Computed values

Compound, Case, Theory, Remark, Quadrupole coupling C_Q of ¹⁷O [MHz], Field-gradient asymmetry η
low-density a-InGaZnO4 model with ρ = 5.53 g·cm⁻³, "O atom (bonded to 2 In and 1 Ga; 3.59 Å from the defect) at an O vacancy holding two H (charge 0; as two H on metals; the missing O was bonded to 1 In, 1 Ga and 1 Zn; nearest metals Zn at 2.6 Å, In at 2.6 Å, Ga at 2.7 Å, Zn at 2.9 Å and Zn at 3.2 Å)", r²SCAN, such values missed their lab check; a learned potential made the glass, 5.24, 0.18